crystal	system	method	remark	XPS chemical shift of Hf 4f7/2 from the substrate component [eV]
clean monoclinic HfO2(001) surface	surface Hf atom (bonded to 6 O; 0.9 Å below the adsorbate-free surface's top heavy atom) beside reacted BF3 (split into BF2 (on Hf and O) and F (on Hf)), at a coverage of 0.95/nm²	PBEsol ΔSCF on r²SCAN+rVV10 geometries	its lab check passed, but had no case like this; the surface is metastable, as it has a lower form; other products may be lower; less sure for a transition metal in a compound	0.16